With r2SCAN, we obtain for Cu3Ba2P4 in Ibam a density ρ of 5.47 g/cm3, an energy relative to competing phases of -23 meV/atom, a cohesive energy Ec of 3.99 eV per atom and a total density of states (TDOS) at EF of 0.28 per eV per atom.
With r2SCAN, we obtain for ZnPtHf in Cmcm a density ρ of 14.26 g/cm3, an energy relative to competing phases of -51 meV/atom, a cohesive energy Ec of 5.41 eV per atom and a total density of states (TDOS) at EF of 0.40 per eV per atom.
With r2SCAN+rVV10, we obtain for KAlH2F2 in P4/mmm a density ρ of 2.29 g/cm3, an energy relative to competing phases of 55 meV/atom and a cohesive energy Ec of 3.78 eV per atom.
With r2SCAN, we obtain for AgHg(CO3)F in P-6 a density ρ of 6.54 g/cm3 and a cohesive energy Ec of 3.91 eV per atom.
With r2SCAN, we obtain for Au2YCa in Fm-3m a density ρ of 9.45 g/cm3, an energy relative to competing phases of 42 meV/atom, a cohesive energy Ec of 4.13 eV per atom and a total density of states (TDOS) at EF of 0.65 per eV per atom.
Calculations on Hg17La2 in R-3m with r2SCAN yield a density ρ of 12.34 g/cm3, an energy relative to competing phases of 54 meV/atom, a cohesive energy Ec of 1.01 eV per atom and a total density of states (TDOS) at EF of 0.45 per eV per atom.
Calculations on Pd3Sr2P3 in Immm with r2SCAN yield a density ρ of 6.38 g/cm3, an energy relative to competing phases of -4 meV/atom, a cohesive energy Ec of 4.26 eV per atom and a total density of states (TDOS) at EF of 0.26 per eV per atom.
With r2SCAN, we obtain for ZnNi2Ge2 in P-3m1 a density ρ of 7.95 g/cm3, a cohesive energy Ec of 3.91 eV per atom and a total density of states (TDOS) at EF of 0.227 per eV per atom.
Calculations on GaLuF6 in P2_1/c with r2SCAN yield a density ρ of 4.99 g/cm3, an energy relative to competing phases of 28 meV/atom and a cohesive energy Ec of 5.17 eV per atom.
Calculations on Nb6Sc2C7 in P4_332 (no spin) with r2SCAN yield a density ρ of 6.57 g/cm3, a cohesive energy Ec of 7.43 eV per atom and a total density of states (TDOS) at EF of 0.268 per eV per atom.
Calculations on chalcopyrite CuBSe2 with r2SCAN yield a density ρ of 5.71 g/cm3, an energy relative to competing phases of 37 meV/atom and a cohesive energy Ec of 3.97 eV per atom.
Calculations on K3Na3NO2Br5 in Cm with r2SCAN yield a density ρ of 2.81 g/cm3, an energy relative to competing phases of 45 meV/atom and a cohesive energy Ec of 3.23 eV per atom.
Calculations on Ni2BaP4 in I4/mmm with r2SCAN yield a density ρ of 5.12 g/cm3, an energy relative to competing phases of -13 meV/atom, a cohesive energy Ec of 4.31 eV per atom and a total density of states (TDOS) at EF of 0.37 per eV per atom.
Calculations on skutterudite iridium triantimonide with r2SCAN yield a density ρ of 9.13 g/cm3, an energy relative to competing phases of -77 meV/atom and a cohesive energy Ec of 4.09 eV per atom. Measurements on it find a density of 9.35 g/cm³ (skutterudite).
Calculations on Rh2Li5 in P4/mbm with r2SCAN+rVV10 yield a density ρ of 3.87 g/cm3, a cohesive energy Ec of 2.89 eV per atom and a total density of states (TDOS) at EF of 0.207 per eV per atom.
With r2SCAN, we obtain for Ca3YBC5 in Pm a density ρ of 3.17 g/cm3, an energy relative to competing phases of 21 meV/atom and a cohesive energy Ec of 5.81 eV per atom.
With r2SCAN, we obtain for GaCaBa2 in Cmmm a density ρ of 3.47 g/cm3, a cohesive energy Ec of 2.43 eV per atom and a total density of states (TDOS) at EF of 0.863 per eV per atom.
Calculations on silver chromium disulfide in R3m with r2SCAN+rVV10 yield a density ρ of 5.15 g/cm3, an energy relative to competing phases of -30 meV/atom and a cohesive energy Ec of 4.00 eV per atom.
With r2SCAN, we obtain for La4O5F2 in R-3m a density ρ of 6.31 g/cm3, an energy relative to competing phases of 4 meV/atom and a cohesive energy Ec of 6.82 eV per atom.
With r2SCAN, we obtain for AlB2-type VB2 in P6/mmm a density ρ of 5.18 g/cm3, an energy relative to competing phases of -61 meV/atom, a cohesive energy Ec of 6.46 eV per atom and a total density of states (TDOS) at EF of 0.39 per eV per atom. When VB2 (P6/mmm) is measured, the density is 5.1 g/cm³ (hexagonal, X-ray) and the cohesive energy is 6.43 eV per atom (hexagonal, atomization energy from thermochemical data at 298 K).
Calculations on Hf8Ca3Li2N12 in R-3m with r2SCAN+rVV10 yield a density ρ of 9.75 g/cm3, an energy relative to competing phases of 6 meV/atom, a cohesive energy Ec of 6.67 eV per atom and a total density of states (TDOS) at EF of 0.16 per eV per atom.
Calculations on Y3AlC in Pm-3m with r2SCAN yield a density ρ of 4.35 g/cm3, an energy relative to competing phases of -92 meV/atom, a cohesive energy Ec of 5.25 eV per atom and a total density of states (TDOS) at EF of 0.09 per eV per atom.
With optB86b-vdW, we obtain for HfPtPdS6 in Cm a density ρ of 6.21 g/cm3, an energy relative to competing phases of 169 meV/atom and a total density of states (TDOS) at EF of 0.40 per eV per atom.
With r2SCAN, we obtain for ScBC in P-6m2 a density ρ of 4.20 g/cm3, a cohesive energy Ec of 6.61 eV per atom and a total density of states (TDOS) at EF of 0.094 per eV per atom.
Calculations on CaNaAs in Pnma with r2SCAN yield a density ρ of 2.89 g/cm3, an energy relative to competing phases of 34 meV/atom and a cohesive energy Ec of 3.03 eV per atom.
Calculations on CNBr in Pmmn with r2SCAN+D4 yield a density ρ of 2.66 g/cm3 and an energy relative to competing phases of 525 meV/atom. Experiment gives it a density of 2.005 g/cm³.
Calculations on Ta3CsTe3 in P6_3/m with r2SCAN+rVV10 yield a density ρ of 8.19 g/cm3.
With r2SCAN, we obtain for Al3Zr2 in Fdd2 a density ρ of 4.70 g/cm3, an energy relative to competing phases of 8 meV/atom, a cohesive energy Ec of 5.00 eV per atom and a total density of states (TDOS) at EF of 0.49 per eV per atom. As measured, it has a density of 4.7 g/cm³ (X-ray density).
With r2SCAN, we obtain for BeZnBr4 in I-4 a density ρ of 3.90 g/cm3, an energy relative to competing phases of 4 meV/atom and a cohesive energy Ec of 2.86 eV per atom.
Calculations on OsBaGe3 in I4mm with r2SCAN yield a density ρ of 8.35 g/cm3, an energy relative to competing phases of 104 meV/atom, a cohesive energy Ec of 4.65 eV per atom and a total density of states (TDOS) at EF of 0.44 per eV per atom.
With r2SCAN+rVV10, we obtain for HgPb2O2Cl2 in C2/m a density ρ of 7.92 g/cm3, an energy relative to competing phases of -50 meV/atom and a cohesive energy Ec of 3.39 eV per atom.
With r2SCAN, we obtain for ScLiS2 in Cmmm a density ρ of 2.72 g/cm3, an energy relative to competing phases of 52 meV/atom and a cohesive energy Ec of 4.85 eV per atom.